Simulation summary

[PBEsol on r2SCAN+rVV10 geometries] short-circuited Al(111)/wurtzite Al₀.₆₇Sc₀.₃₃N(0001)/Al(111) capacitor, 8 cation planes thick, ordered alloy with zigzag chains of the rarer cation, fcc Al strained to fit the film, abrupt single-domain model, with 1 N removed and 1 O added for each outermost cation at its top interface, polarized away from the top interface (remark: not checked against measurements; an electrode reconstructed in the reference capacitor; includes any change in the interface's reconstruction): energy change from the stoichiometric interface (relative to N2 and O2 at 0 K, uncorrected) = -2.28 eV per N replaced
[r2SCAN+rVV10] a free-standing (100) film of 6 cation layers cut from body-centred tetragonal (P42/mnm) ZnO, indexed on a 5.5 × 5.5 × 3.3 Å cell, bare (remark: not checked against measurements; the k-mesh can miss a band edge): ionisation energy (mean of both faces) = 5.84 eV, electron affinity (mean of both faces) = 4.63 eV, calculated band gap (counting any surface states) = 1.21 eV